{"compound": "monoclinic AuScCl₄", "space_group": "C2/m", "method": "PBE+D3(BJ)", "lowest optical phonon frequency at Γ (imaginary shown as negative) [cm^-1]": -97.87}
{"compound": "monoclinic SnSi₃O₈", "space_group": "C2/m", "system": "at p = 3 GPa", "method": "DFT-PBEsol", "reciprocal of the direction-averaged inverse hole effective mass [m_e]": 1.281}
{"compound": "Si₂AsP", "system": "free-standing 2D crystal, -2% equibiaxial in-plane strain", "method": "DFT-PBE", "average nearest-neighbor distance [Å]": 2.297, "thickness between the outermost atoms [Å]": 4.878, "shortest Si–neighbor distance in the first coordination shell [Å]": 2.260, "maximum distance from Si to its first-shell neighbors [Å]": 2.417}
{"compound": "monoclinic Ti₂VCN₂", "space_group": "C2/m", "system": "(100) biaxial strain, ε = -1.5%", "method": "DFT-PBE", "near-Fermi-level density of states (DOS, window half-width ≈ 0.4 eV) [states/eV per atom]": 0.425}
{"compound": "orthorhombic NaLaZr₂O₆", "space_group": "Pmma", "system": "(010) biaxial strain, ε∥ = +3.6%, ε⊥ = 0", "method": "DFT (r2SCAN)", "calculated direct band gap [eV]": 4.019}
{"compound": "rhombohedral AlBN₂", "space_group": "R3m", "system": "under uniaxial strain of +0.5% in the [0001] direction", "method": "HSE06@PBE", "calculated direct band gap [eV]": 5.345}
{"compound": "rhombohedral AgFeOS", "space_group": "R3m", "method": "DFT-PBE", "lattice parameter a [Å]": 3.056, "lattice parameter c [Å]": 20.02, "calculated density [g cm⁻³]": 6.515, "average nearest-neighbor distance [Å]": 2.246}
{"compound": "orthorhombic SrSi₆N₈", "space_group": "Imm2", "system": "-4.5% [001] uniaxial strain, lateral dimensions fixed", "method": "DFT (r2SCAN)", "remark": "doubtful", "reciprocal of the direction-averaged inverse hole effective mass [m_e]": 1.785, "ΔE vs. the undeformed cell [meV atom⁻¹]": 30.29}
{"compound": "rhombohedral Ga₇Te₁₀", "space_group": "R32", "system": "under uniaxial strain of -2.4% in the [11̄00] direction", "method": "HSE06@PBE", "calculated direct band gap [eV]": 1.589}
{"compound": "ZnAl2SiO6", "space_group": "P-3m1", "method": "PBE+D3(BJ)", "calculated density [g cm⁻³]": 3.926, "average nearest-neighbor distance [Å]": 1.812, "lattice parameter a [Å]": 2.912, "lattice parameter c [Å]": 14.02, "mean Zn-site bond distance (CN = 6) [Å]": 2.072}
{"compound": "trigonal TiCr₃Al₂C₂", "space_group": "P3m1", "method": "r²SCAN+rVV10", "remark": "doubtful: it includes the strain energy of another functional's geometry", "enthalpy of formation [eV/atom]": -0.26}
{"compound": "rhombohedral RbSbF₆", "space_group": "R3̄", "method": "DFT (LDA)", "V/N [Å3/atom]": 14.6}
{"compound": "hexagonal HgSnS₂", "space_group": "P6̄m2", "method": "rev-vdW-DF2", "V/N [Å3/atom]": 30.5}
{"compound": "orthorhombic GaAl₄As₅", "space_group": "Imm2", "system": "under uniaxial strain of +1% in the [001] direction", "method": "DFT (LDA)", "remark": "without LO-TO splitting", "highest-frequency Γ mode without LO–TO splitting [cm^-1]": 366}
{"compound": "trigonal Cr₂WHfN₄", "space_group": "P3m1", "system": "(0001) biaxial strain, ε = -2%", "method": "DFT-PBEsol", "remark": "doubtful", "V/N [Å3/atom]": 9.1}
{"compound": "orthorhombic Sr₂HfTiO₆", "space_group": "Amm2", "method": "DFT-PBEsol", "remark": "without LO-TO splitting", "highest-frequency Γ mode without LO–TO splitting [cm^-1]": 781}